Computed values

α-Al2O3 (space group R-3c), Fe on Al's site, charge +1, spin 1, about C1 symmetry, nucleus: Al with 6 O at 1.84 to 1.99 Å, 2.81 Å from the atom with the most spin
functional: PBEsol on HSE06 geometries
remark: the isotropic part lacks core polarization
²⁷Al Fermi contact coupling A_iso: 7.00 MHz
²⁷Al anisotropic hyperfine constant b (A∥ = a + 2b): 1.19 MHz

an adlayer of Cp on Si-terminated C49-TiSi2(021) (axes a < c < b), 1.36 nm² cell
functional: optB88-vdW//rev-vdW-DF2
remark: not checked against measurements; the surface itself rearranges
E_f per adsorbate at 3.7 nm⁻² (average, referenced to CH4(g) and H2(g)): 5.48 eV

H-passivated 4H-SiC(0001) with one H per top-layer Si atom, loss peak (mostly the Si-H stretch of SiH bonded to three C) in the infrared difference spectrum (after less before, reacting groups only, field normal to the surface, 20 cm-1 line width) of the step Si-H* + HfCl4 → Si-HfCl3* + HCl, 1.0 nm² cell
functional: r2SCAN+rVV10
remark: the product may have lower forms
harmonic vibrational wavenumber ν̃: 2189 1/cm

surface reaction NH3_ads → NH2_ads + H_ads on Mo(110) with 5.3 × 10¹⁴ cm⁻² of preadsorbed Cl, 1.12 nm² cell
functional: harmonic transition-state theory on optB88-vdW//rev-vdW-DF2
remark: the same calculation in rev-vdW-DF2 missed its lab check on clean surfaces' barriers; the layer rearranges into a higher form than its reference, and a lower one may exist
log10 k_fwd (s⁻¹) at 200 °C: 3.2
log10 k_fwd (s⁻¹) at 300 °C: 4.8
log10 k_fwd (s⁻¹) at 400 °C: 6.0
log10 of the reverse rate coefficient in s⁻¹ per surface site at 300 °C, for unit coverages of the reacting species: 0.1

SiN(C(CH3)(NCH3))(CH3)* + I* formation from SiIN(C(CH3)(NCH3))(CH3)* on (100)-oriented, Co/Si-terminated CoSi
functional: r2SCAN+rVV10//rev-vdW-DF2
remark: the same calculation in rev-vdW-DF2 missed its lab check; an adsorbate has partly split; close to its periodic image, so may depend on the cell's size; the slab's lower magnetic state isn't used; the top lies below the separated reactants or products
Ea from the adsorbed reactant: 0.10 eV

H/Si(001)-(2×1) (fully covered apart from the reacting sites), band of the symmetric stretch of H bonded to B and Si (mixed with the antisymmetric stretch of H bonded to B and Si; one mode per cell) at the reacting site after the step B2H6(g) → BH3* + BH3(g) (at the two atoms of one dimer (bare Si and bare Ge)), 2.4 nm² cell
functional: DFT-PBEsol
remark: the product may have lower forms
harmonic vibrational wavenumber ν̃: 1631 1/cm

freestanding ZrO2 membrane with (011) faces and 6 cation layers, derived from the polar oIII polymorph (Pca2_1), polar axis c, with 3 H2O taken up on each face and 1 × (H⁺ taken off on the positive face and H⁺ added on the negative face) per 38 Å² cell
functional: HSE06 on r2SCAN+rVV10 geometries
remark: not checked against measurements; sensitive to the arrangement of H
vacuum level (VL) offset of the +P face with respect to the −P face: 0.37 eV

wurtzite AlN with Mg on 16.7% of the cation sites and Ti on 16.7% of the cation sites, stress-free, one quasi-random Al32Mg8Ti8N48 cell, single domain
functional: DFT-HSE06
remark: not checked against measurements
stress-form piezoelectric constant (e33): 1.86 C/m2
stress-form piezoelectric constant (e31): -0.57 C/m2
stress-form piezoelectric constant (e15): -0.22 C/m2
e31,f: -1.43 C/m2

gas-phase ion-pair formation e⁻ + InMe(AsH3) → InMe⁻ + AsH3⁺ + e⁻
functional: B2GP-PLYP-D3(BJ)//ωB97X-D3(BJ)
remark: not checked against measurements
Eth (thermochemical, 0 K): 9.72 eV

quartz (silicon dioxide) (space group P3221, trigonal), F–vacancy complex (F_{O}–Va_{Si}), charge -3, C1 symmetry
functional: RPBE at r2SCAN's lattice
remark: further local modes may be missing
length of the defect's F-Si bond: 1.584 angstrom

gas-phase ion-pair formation e⁻ + Nb(OMe)3 → Nb(OMe)2⁺ + OCH3⁻ + e⁻
functional: B2GP-PLYP-D3(BJ)//ωB97X-D3(BJ)
remark: not checked against measurements
Eth (thermochemical, 0 K): 9.37 eV

pristine Ru(0001), reaction AlMe2(OiPr) → AlMe(OiPr)* + Me* (AlMe2(OiPr) = isopropoxodimethylaluminium) at a full inhibitor layer of butanethiol (bound by BuSH → C4H9S* + ½ H2; 5.7 per nm²), 1.57 nm² cell, gas at 10 Pa
functional: transition-state theory on rev-vdW-DF2//r2SCAN+rVV10
remark: not checked against measurements; an unconfirmed saddle; the inhibitors move aside, over an unknown barrier; the product can fall back, so it assumes a further step that takes 1 s; with estimated vibrations
log10(net TOF / s⁻¹) at 150 °C, without competing reactions: -35.7
log10(net TOF / s⁻¹) at 250 °C, without competing reactions: -31.9
log10(net TOF / s⁻¹) at 350 °C, without competing reactions: -29.2

A-lanthanum(III) oxide, vacancy–vacancy complex (Va_{O}–Va_{O}), charge -3, spin 3/2, on the O site with 4 La at a mean 2.39 Å and the O site with 4 La at a mean 2.39 Å, about C2h symmetry, nucleus: O with 4 La at 2.35 to 2.45 Å, 4.59 Å from the atom with the most spin, mean of 2 alike
functional: PBEsol on HSE06 geometries
remark: the ground state is unsure; the sign means little, as η is near 1
nuclear quadrupole coupling constant of ¹⁷O: -0.66 MHz

Si-Si bond scission (Si cluster model: Si(OH)3-SiH3, etchant: HF + H3O⁺, solvent: water), 3 further explicit waters, etchant at 1 mol/L, its parts already together, an alternative to the lowest path found, associative path
functional: PBE0-D3(BJ)/SMD//B3LYP-D4
remark: this method missed its lab check
Gibbs free energy barrier at 25 °C (largest rise from the reactants or any preceding minimum): 105.0 kJ/mol

t-phase (P42/nmc) HfO2 with Y and Sc dopants on 3.12% and 3.12% of the cation sites and compensating vacancies on 1.56% of the O sublattice, stress-free, one quasi-random Hf30YScO63 cell
functional: HSE06 on r2SCAN+rVV10 geometries
remark: not checked against measurements; the tetragonal cell is distorted, and is tetragonal only on average
ΔE_HOMO relative to the polar Pca2_1 phase, aligned at the anions: -0.01 eV
anion-aligned conduction band edge, with the polar Pca21 phase's conduction band edge as zero: 0.81 eV

a single Ru adatom on W(110) with Ni in a quarter of its top layer
functional: r2SCAN+rVV10
remark: the added element's arrangement is assumed
minimum adatom–W distance at the TS of the lowest-barrier hop: 2.29 angstrom
height above the topmost atom of the clean surface at the saddle point of the lowest-barrier hop: 1.85 angstrom
Bader charge at the saddle point of the lowest-barrier hop: -0.51 e
magnitude of the adatom's Hirshfeld magnetic moment (spin only) at the easiest hop's transition state: 0.50 μB

(0001)-oriented β-Si3N4 with 6.0 NH2 and 6.0 NH surface species per nm², band of the N-C stretch of CH3 bonded to N (mixed with the skeletal bend at N bonded to two C and Hf; the highest in wavenumber of 3 such; one mode per cell) at the reacting site after the step N-H* + Hf(NEtMe)4 → N-Hf(NEtMe)3* + HNEtMe, 1.5 nm² cell
functional: rev-vdW-DF2
remark: the product may have lower forms
mean bond distance of the stretching bonds: 1.456 angstrom

the gas-phase dissociative ionization e⁻ + Ge(OEt)3 → Ge(OEt)2⁺ (rearranged) + OEt + 2 e⁻
functional: ωB97M-V//ωB97X-D3(BJ)
remark: not checked against measurements; a structure keeps a stray imaginary mode
Eth (thermochemical, 0 K): 9.93 eV

initially bare NiSi(010), in the setting Pnma, whose b is the shortest axis, after adsorbing 0.9 Cl per nm², reaction 1/2 Cl2(g) → Cl(surface), 1.13 nm² cell
functional: rev-vdW-DF2//r2SCAN+rVV10
remark: not checked against measurements; the starting surface has a lower form
mean differential reaction energy over the range from zero to this coverage: -2.34 eV

Mo3Al8 (space group C2/m)
functional: RPBE//rev-vdW-DF2
remark: not checked against measurements
harmonic formation free energy at 200 °C: -0.287 eV per atom
harmonic formation free energy at 300 °C: -0.281 eV per atom
harmonic formation free energy at 400 °C: -0.275 eV per atom

MgF2 (110), reaction Mg* + 2 F* + PMe3(g) → Mg vacancy + MgF2(PMe3)(g) at a top Mg atom (originally bonded to 5 F), 1.58 nm² cell
functional: HSE06-D3(BJ)//r2SCAN+rVV10
remark: not checked against measurements
net reaction energy per atom removed: 4.83 eV

InGaZnO4 (indium gallium zinc oxide) (space group P2/m, monoclinic), Al–Al complex (Al_{Ga}–Al_{Ga}), Ga and Zn ordered in rows, charge 0, atom: Al with 5 O at 1.81 to 2.07 Å, part of the defect
functional: HSE06 ΔSCF on r2SCAN geometries
remark: such values missed their lab check, which had only other elements
Al 2p core-level shift with respect to Al_Ga in the 0 charge state: 0.04 eV

diamond-cubic germanium, Sb–vacancy complex (Sb_{Ge}–Va_{Ge}), net spin 1 μB at charge -2 and 0 μB at charge -3
functional: HISS
remark: this method missed its lab check
transition level ε(2−/3−) measured from the VBM: 0.75 eV
transition level ε(2−/3−) measured down from the CBM: 0.31 eV

gas-phase ion-pair formation e⁻ + AlH(SiMe3) → Al(SiMe3)⁺ + H⁻ + e⁻
functional: r2SCAN-D4//ωB97X-D3(BJ)
remark: not checked against measurements
Eth (thermochemical, 0 K): 8.23 eV